trigonal V₈Ga₂C₃N₃ in P3̄m1, B substituting for C (site 1 of 2), 11.1% B; MS-PBEl; density of states within about 0.4 eV of the Fermi energy 0.611 states/eV per atom
trigonal tantalum molybdenum nitride (Ta₅MoN₆) in P31m, neutral vacancy on the Ta sublattice (6-fold site), 36-atom cell; PBEsol; density of states within about 0.4 eV of the Fermi energy 0.175 states/eV per atom